compound, functional, remark, "E_m of the W–vacancy complex on Mo sites, ∥ [1-10] [eV]", "E_m of the W–vacancy complex on Mo sites, ∥ [22-1] [eV]", "E_m(W_i) along [1-10], interstitial or interstitialcy [eV]", "E_m(W_i) along [22-1], interstitial or interstitialcy [eV]"
W migration along the Σ9 (114)[1-10] symmetric tilt GB of bcc Mo, r2SCAN, this method missed its lab check, 1.41, 1.41, 1.00, 1.11